When a neutral S vacancy (next to 2 Hf and 1 Sn) in SnHf2MoS8 (C2/m) (24-atom cell) is calculated with r2SCAN+SOC, the density of states within about 0.4 eV of the Fermi level is 0.370 states/eV per atom. We ran HSEsol on neutral zinc on the palladium site (Zn_Pd) in tetragonal YPdZnGe₂ (I-4m2) (25-atom simulation cell) and found that its density of states within about 0.4 eV of the Fermi level is 0.207 states/eV per atom. When a neutral Te vacancy in Sc2TeS (R3m) (28-atom cell) is calculated with DFT (r2SCAN) (remark: doubtful: the average over energy may be far from the value at the Fermi level itself, and can even change the other way), the density of states within about 0.4 eV of the Fermi level is 0.464 states/eV per atom. When monoclinic Ti₂CuNiAl₁₀ (Pm) is calculated with DFT-LDA, the density of states within about 0.4 eV of the Fermi level is 0.590 states/eV per atom. We ran hybrid DFT (HSE06) on a neutral zirconium vacancy (V_Zr) (site 3 of 3) in orthorhombic Zr₅C₄N (Immm) (30-atom simulation cell) and found that its density of states within about 0.4 eV of the Fermi level is 0.172 states/eV per atom. When neutral aluminum on the platinum site (Al_Pt) in orthorhombic Pt₂CuAl₆ (Immm) (36-atom simulation cell) is calculated with EV93, the density of states within about 0.4 eV of the Fermi level is 0.360 states/eV per atom. We ran DFT (r2SCAN) on a neutral Ge vacancy (site 10 of 10) in Ge10Si5C (P1) (32-atom cell) (remark: doubtful: the average over energy may be far from the value at the Fermi level itself, and can even change the other way) and found that its density of states within about 0.4 eV of the Fermi level is 0.089 states/eV per atom. When orthorhombic FeNiPt₅ (Imm2) is calculated with DFT (r2SCAN), the density of states within about 0.4 eV of the Fermi level is 0.948 states/eV per atom, the spin polarisation near the Fermi level is -30.27 % and the largest spin moment on one atom is 3.313 μB. When a neutral hydrogen interstitial defect (Hᵢ) in monoclinic Au₈In₃ (C2/m) (33-atom simulation cell) is calculated with DFT (PBEsol), the density of states within about 0.4 eV of the Fermi level is 0.276 states/eV per atom. We ran DFT-LDA on rhombohedral K₂FeRuO₆ (R3m) and found that its density of states within about 0.4 eV of the Fermi level is 0.319 states/eV per atom, its spin polarisation near the Fermi level is -9.94 % and its largest spin moment on one atom is 1.089 μB. When a neutral bismuth vacancy (V_Bi) in rhombohedral BiAs₃ (R-3m) (32-atom simulation cell) is calculated with HLE17, the density of states within about 0.4 eV of the Fermi level is 0.276 states/eV per atom. We ran hybrid DFT (HSE06) on neutral scandium on the aluminum site (Sc_Al) in orthorhombic ScZnGaAl (Pmmm) (32-atom simulation cell) and found that its density of states within about 0.4 eV of the Fermi level is 0.290 states/eV per atom.